Calculations on FePS$_4$ (C2/m, #12) with SevenNet-0 (machine-learned potential) (remark: doubtful: it includes the strain energy of another functional's geometry) yield an E$_{form}$ of -0.13 eV/atom. With r2SCAN+D3(BJ), we obtain for C$_7$H$_7$NO$_3$Te (P-1, #2) an E$_{form}$ of -0.12 eV/atom. Calculations on Ba2LuGaAu2Te6 (C2/m) with PET-OMat-S (machine-learned potential) yield an E$_{form}$ of -0.90 eV/atom. With RPA@r2SCAN, we obtain for the cerium platinum phosphide CePt$_2$P$_2$ (I4/mmm, #139) (remark: doubtful: it includes the strain energy of another functional's geometry) an E$_{form}$ of -0.83 eV/atom. Calculations on Cu$_2$CdGeTe$_4$ (Ama2, #40) with r²SCAN yield an E$_{form}$ of -0.17 eV/atom. With r²SCAN, we obtain for the barium calcium tin oxide BaCaSn$_2$O$_6$ (Amm2, #38) an E$_{form}$ of -2.44 eV/atom. With r²SCAN, we obtain for Pb$_3$Si$_2$C$_3$ (Fmm2, #42) an E$_{form}$ of 0.72 eV/atom. Calculations on Ru6BSi2 (P-62m) with HSE06 yield an E$_{form}$ of -0.34 eV/atom. With PBEsol, we obtain for Mg$_2$Hf$_2$Ti intermetallic (I4/mmm, #139) an E$_{form}$ of 0.02 eV/atom. Calculations on Fe$_4$Co$_6$Pd$_5$Pt intermetallic (P-1, #2) with SevenNet-l3i5 (machine-learned potential) yield an E$_{form}$ of 0.09 eV/atom. With PBEsol, we obtain for Fe$_2$CuCo$_2$NiGa$_2$ (P-4m2, #115) an E$_{form}$ of -0.14 eV/atom. With rSCAN, we obtain for V$_5$Cr$_3$ intermetallic (P4/mmm, #123) (remark: doubtful: it includes the strain energy of another functional's geometry) an E$_{form}$ of 0.02 eV/atom.